Simulation summary

Within r2SCAN+rVV10, YScSbTe (R3m) is found to have an interband ε2 at 0.5 eV of 4.5, an interband ε2 at 0.75 eV of 13, an interband ε2 at 1 eV of 14, an interband ε2 at 1.25 eV of 13, an interband ε2 at 1.5 eV of 7.9 and an interband ε2 at 2 eV of 8.8.

hexagonal Hf4Sc3 (No. 176) was studied in r²SCAN, where its interband ε2 at 3 eV equals 15 and its interband ε2 at 5 eV equals 6.1.

Within r2SCAN+rVV10, monoclinic Ba4BrISe2 (No. 10) is found to have an interband ε2 at 0.5 eV of 10, an interband ε2 at 0.75 eV of 3.5, an interband ε2 at 1 eV of 1.5, an interband ε2 at 1.25 eV of 0.75, an interband ε2 at 1.5 eV of 0.54 and an interband ε2 at 2 eV of 0.53.

Within r²SCAN, La3Cu11 (Immm) is found to have an interband ε2 at 3 eV of 11 and an interband ε2 at 5 eV of 6.0.